Calculated properties

compound & symmetry & system & functional & remark & result \\
\hline
CuSi$_2$P$_3$ & Cc & Cu$_{\mathrm{i}}$ center, in the growth environment that most promotes this defect & r2SCAN with HSE06 band edges & - & ΔE$_f$(q = +1) with the Fermi energy at the VBM 0.97 eV; ΔE$_f$(q = 0) with the Fermi energy at the VBM 1.91 eV \\
Ca$_2$VO$_4$Cl & Pbcm & Va$_{\mathrm{V}}$ center & HSE & further charges may be stable & (-1/-2) thermodynamic transition level above the valence band edge 3.36 eV; (-1/-2) thermodynamic transition level below the conduction band edge 1.57 eV; (-2/-3) thermodynamic transition level above the valence band edge 3.88 eV; (-2/-3) thermodynamic transition level below the conduction band edge 1.05 eV; (-3/-5) thermodynamic transition level above the valence band edge 4.60 eV; (-3/-5) thermodynamic transition level below the conduction band edge 0.34 eV \\